Q: What does r²SCAN with HSE06 band edges give for Si substituting for vanadium (Si_V) in calcium metavanadate in C2/m (at the defect's most favorable μ limit) (remark: further charges may be stable)?
A: The formation energy with Fermi level at valence band top (charge 0) is 2.67 eV and the formation energy with Fermi level at valence band top (charge -1) is 4.85 eV.

Q: What does r²SCAN with HSE06 band edges give for N substituting for O (N_O) in reidite (zirconium silicate) in I41/a (at the defect's most favorable μ limit) (remark: further charges may be stable)?
A: The formation energy with Fermi level at valence band top (charge +2) is -0.29 eV.

Q: What does r²SCAN with HSE06 band edges give for Sb substituting for Ge (Sb_Ge) in SnGeO4 in Cmmm (at the defect's most favorable μ limit) (remark: further charges may be stable)?
A: The formation energy with Fermi level at valence band top (charge 0) is 0.23 eV.

Q: What does r²SCAN with HSE06 band edges give for interstitial O in R-Nb2O5 in C2/m (in the growth that favours it most) (remark: further charges may be stable)?
A: The formation energy with Fermi level at valence band top (charge +3) is -1.21 eV, the formation energy with Fermi level at valence band top (charge +2) is -0.11 eV, the formation energy with Fermi level at valence band top (charge +1) is 0.97 eV and the formation energy with Fermi level at valence band top (charge 0) is 1.80 eV.

Task: estimate the r²SCAN with HSE06 band edges result for interstitial Sc in YScO3 in P63cm (in the growth that favours it most).
Answer: formation energy with Fermi level at valence band top (charge +1) -1.06 eV

Task: estimate the r²SCAN with HSE06 band edges result for vanadium substituting for Cd in Cd4OS3 in Pmn21 (2a site at x = 0, y = 0.82, z = 0.45, growth conditions giving the lowest defect formation energy) (remark: further charges may be stable).
Answer: formation energy with Fermi level at valence band top (charge +3) -0.65 eV and formation energy with Fermi level at valence band top (charge +2) -0.29 eV

Task: estimate the r²SCAN with HSE06 band edges result for a Mo antisite on the La site (Mo_La) in La6MoO12 in R-3 (at the defect's most favorable μ limit) (remark: further charges may be stable).
Answer: formation energy with Fermi level at valence band top (charge +1) -1.11 eV

Q: What does r²SCAN with HSE06 band edges give for W substituting for Nb (W_Nb) in Sr2GaNbO6 in I4/m (at the defect's most favorable μ limit) (remark: further charges may be stable)?
A: The formation energy with Fermi level at valence band top (charge +1) is -3.36 eV, the formation energy with Fermi level at valence band top (charge 0) is 0.69 eV, the formation energy with Fermi level at valence band top (charge -1) is 5.15 eV and the formation energy with Fermi level at valence band top (charge -2) is 10.21 eV.

Q: What does r²SCAN with HSE06 band edges give for Mn substituting for Ca (Mn_Ca) in CaBi2O4 in C2/m (at the defect's most favorable μ limit) (remark: further charges may be stable)?
A: The formation energy with Fermi level at valence band top (charge +1) is -1.16 eV and the formation energy with Fermi level at valence band top (charge 0) is 0.79 eV.

Task: estimate the r²SCAN+rVV10 with HSE06 band edges result for Pr on Ge's site in Ge2TeSe in Pm (site 1a at 0 0 0, in the growth that favours it most) (remark: further charges may be stable).
Answer: formation energy with Fermi level at valence band top (charge -1) 1.95 eV

Q: What does r²SCAN with HSE06 band edges give for La on Ba's site in BaAl2Sb2O7 in R32 (in the growth that favours it most) (remark: further charges may be stable)?
A: The formation energy with Fermi level at valence band top (charge +1) is -0.72 eV and the formation energy with Fermi level at valence band top (charge -1) is 6.50 eV.

Task: estimate the r²SCAN+rVV10 with HSE06 band edges result for a vacancy on the Se sublattice (V_Se) in gamma-gallium selenide (3a site at x = 0, y = 0, z = 0.48, growth conditions giving the lowest defect formation energy) (remark: further charges may be stable).
Answer: formation energy with Fermi level at valence band top (charge 0) 1.73 eV, formation energy with Fermi level at valence band top (charge -1) 2.79 eV, formation energy with Fermi level at valence band top (charge -2) 4.14 eV and formation energy with Fermi level at valence band top (charge -4) 8.71 eV

Task: estimate the r²SCAN with HSE06 band edges result for a Ga antisite on the N site (Ga_N) in Ca6GaN5 in P63/mcm (6g site at (0.7, 0, 0.25), under growth conditions most favorable to the defect) (remark: further charges may be stable).
Answer: formation energy with Fermi level at valence band top (charge +4) -1.88 eV

Q: What does r²SCAN with HSE06 band edges give for F substituting for O (F_O) in La5O2NS4 in C2/m (Wyckoff position 4i (0.5, 0, 0.09), at the chemical potential limit that most favours the defect) (remark: further charges may be stable)?
A: The formation energy with Fermi level at valence band top (charge 0) is 0.27 eV.

Task: estimate the r²SCAN with HSE06 band edges result for a vacancy on the O sublattice (V_O) in dibarium trisilicate in P21/c (site 4e, (x, y, z) = (0.23, 0.23, 0.48), μ limit with the lowest defect E_form) (remark: further charges may be stable).
Answer: formation energy with Fermi level at valence band top (charge +2) -4.90 eV

Task: estimate the r²SCAN with HSE06 band edges result for N substituting for S (N_S) in α-yttrium fluorosulfide (at the defect's most favorable μ limit).
Answer: formation energy with Fermi level at valence band top (charge +2) 1.05 eV